First-principles data

| crystal | symmetry | system | method | result |
|---|---|---|---|---|
| SiO2 | P1 | +1% biaxial strain in the (001) plane | PBEsol | energy relative to the unstrained cell 0.768 meV/atom; mean in-plane stress, positive in tension 0.857 GPa |
| cubic Rb3Sr | Pm-3m | - | r²SCAN | lattice constant a 6.913 Å; density 1.729 g/cm³; mean distance to the nearest neighbour 4.888 Å |
| tetragonal Ca2TiNiO6 | P4/mmm | - | PET-OMat-S (machine-learned potential) | volume 11.1 Å³/atom |
| monoclinic ordered MgSn0.5Ge0.5O3 | Cm | (100) biaxial strain, ε = +0.8% | PBEsol | lattice constant a 12.71 Å; lattice constant b 3.174 Å; lattice constant c 6.042 Å; density 4.681 g/cm³; mean distance to the nearest neighbour 1.875 Å; shortest distance from Ge to its first shell of neighbours 1.718 Å |
| orthorhombic Ir2NiSi6 | Immm | - | MACE-MPA-0 (machine-learned potential) | volume 14.9 Å³/atom |
| monoclinic Si4GeCSn2 | Cm | (001) biaxial strain, ε = +0.75% | r²SCAN | volume 21.0 Å³/atom |
| hexagonal Hf3Al3C5 | P63/mmc | (10-10) biaxial strain, ε = -1% | SevenNet-l3i5 (machine-learned potential) | energy relative to the unstrained cell 3.014 meV/atom; mean in-plane stress, positive in tension -4.095 GPa |
| β-CuCl | - | - | PBEsol+U | elastic constant C33 85.01 GPa; elastic constant C44 10.72 GPa |